DFT results

r2SCAN + Boltzmann transport with a constant relaxation time gives ScZn2 [P6_3/mmc, hexagonal] (r2SCAN structure) (remark: this method missed its lab check on Hall coefficients for a constant mean free path) a low-field ordinary Hall constant at 295 K for a field applied along the a direction (positive if hole-like) of -0.881 ×10⁻¹⁰ m³/C, an initial slope dρ_H/dB of the ordinary Hall resistivity at 295 K for B ∥ c (negative if electron-like) of -1.09 ×10⁻¹⁰ m³/C and a directionally averaged low-field Hall coefficient R_0 at T = 295 K of -0.951 ×10⁻¹⁰ m³/C.
r2SCAN + Boltzmann transport with electron-phonon scattering predicts that Li2IrIn [F-43m, cubic] (remark: this method missed its lab check on Hall coefficients for a constant mean free path) has an ordinary low-field Hall coefficient R_H at 295 K (negative for electrons) of 1.24 ×10⁻¹⁰ m³/C and a 295 K carrier Hall mobility (phonon scattering only) of 16 cm²/Vs.